Computed values

Calculations on interstitial boron in c-boron nitride (charge 0, spin 1/2, about C2v symmetry, nucleus: B with 4 N at 1.54 to 1.58 Å, 2.43 Å from the atom with the most spin, mean of 2 alike) with DD-PBE0 on HSE06 geometries yield an isotropic ¹¹B hyperfine coupling a of 3.54 MHz, an axial ¹¹B hyperfine coupling b (A∥ = a + 2b) of 1.06 MHz, a quadrupole coupling eQVzz/h of ¹¹B of -0.25 MHz and a net spin on the atom (in its Voronoi cell) of 0.001 electrons.